Simulation summary

Q: What does r2SCAN give for Ag_i at the 30° Shockley partial in germanium (Ge) [Fd-3m] (Burgers vector 1/6⟨112⟩, line along ⟨110⟩, glide plane (111), core structure: glide set, with its core atoms paired along the line, one defect per 16.1 Å of line)?
A: The d_min(Ag–X) in bulk, X = any neighboring atom, charge state +1 is 2.60 Å and the net charge on the silver atom from Löwdin population analysis, for the bulk defect with total charge +1 is 0.84 e.